compound  case  method  remark  result
interstitial H in amorphous In-Ga-Zn oxide (In:Ga:Zn = 2:1:3)  mean over O sites bonded to 1 In + 1 Ga + 2 Zn  DFT-r2SCAN  a learned potential made the glass; not checked against measurements  energy relative to the average O site (charge +1) 0.20 eV
H_i in a-In-Ga-Zn-O (In:Ga:Zn = 2:2:1)  site average, O bonded to 3×In + 1×Zn  DFT-r2SCAN  a learned potential made the glass; not checked against measurements  energy relative to the average O site (charge +1) -0.01 eV
H_i in a-In-Ga-Zn-O (In:Ga:Zn = 1:2:1)  average over O sites having 3 Ga–O bonds  DFT-r2SCAN  a learned potential made the glass; not checked against measurements  energy relative to the average O site (charge +1) 0.10 eV
hydrogen interstitial (H_i) in amorphous Ga-Zn oxide with Ga:Zn = 2:1  site average, O bonded to 2×Ga + 1×Zn  DFT-r2SCAN  a learned potential made the glass; not checked against measurements  energy relative to the average O site (charge +1) 0.01 eV
O-vacancy defect in a-In-Ga-Zn-O of metal composition In:Ga:Zn = 1:1:2 (atomic)  average over O sites having 4 Zn–O bonds  DFT-r2SCAN  a learned potential made the glass; not checked against measurements  energy relative to the average O site (charge +2) -0.27 eV
oxygen vacancy in amorphous In–Zn–O (In:Zn = 5:1)  average over O sites having 4 In–O bonds  DFT-r2SCAN  a learned potential made the glass; not checked against measurements  energy relative to the average O site (charge +2) 0.05 eV
an O vacancy in amorphous In-Ga-Zn oxide (In:Ga:Zn = 2:1:2)  mean over O sites bonded to 3 In + 1 Zn  DFT-r2SCAN  a learned potential made the glass; not checked against measurements  energy relative to the average O site (charge +2) 0.04 eV
interstitial H in amorphous InGaZnO4 of low density (5.24 g/cm³)  mean over O sites bonded to 3 Ga  DFT-r2SCAN  a learned potential made the glass; not checked against measurements  energy relative to the average O site (charge +1) 0.63 eV
H_i in a-In-Ga-Zn-O (In:Ga:Zn = 5:1:6)  site average, O bonded to 1×Ga + 2×Zn  DFT-r2SCAN  a learned potential made the glass; not checked against measurements  energy relative to the average O site (charge +1) -0.15 eV
H_i in a-In-Ga-Zn-O (In:Ga:Zn = 4:1:1)  averaged over O sites coordinated by 2 In, 1 Ga and 1 Zn  DFT-r2SCAN  a learned potential made the glass; not checked against measurements  energy relative to the average O site (charge +1) 0.11 eV
H_i in a-In-Ga-Zn-O (In:Ga:Zn = 4:2:3)  site average, O bonded to 1×In + 2×Ga  DFT-r2SCAN  a learned potential made the glass; not checked against measurements  energy relative to the average O site (charge +1) 0.12 eV
H_i in a-In-Ga-Zn-O (In:Ga:Zn = 2:1:1)  site average, O bonded to 2×In + 1×Zn  DFT-r2SCAN  a learned potential made the glass; not checked against measurements  energy relative to the average O site (charge +1) -0.29 eV
H_i in a-In-Ga-Zn-O (In:Ga:Zn = 1:3:6)  site average, O bonded to 1×Ga + 3×Zn  DFT-r2SCAN  a learned potential made the glass; not checked against measurements  energy relative to the average O site (charge +1) 0.06 eV
an O vacancy in amorphous In-Ga-Zn oxide (In:Ga:Zn = 2:3:1)  mean over O sites bonded to 1 In + 2 Ga  DFT-r2SCAN  a learned potential made the glass; not checked against measurements  energy relative to the average O site (charge +2) 0.09 eV
O-vacancy defect in a-In-Ga-Zn-O of metal composition In:Ga:Zn = 3:1:2 (atomic)  averaged over O sites coordinated by 1 In, 1 Ga and 2 Zn  DFT-r2SCAN  a learned potential made the glass; not checked against measurements  energy relative to the average O site (charge +2) -0.06 eV
O-vacancy defect in a-In-Ga-Zn-O of metal composition In:Ga:Zn = 1:3:2 (atomic)  average over O sites having 3 Ga–O bonds  DFT-r2SCAN  a learned potential made the glass; not checked against measurements  energy relative to the average O site (charge +2) 0.23 eV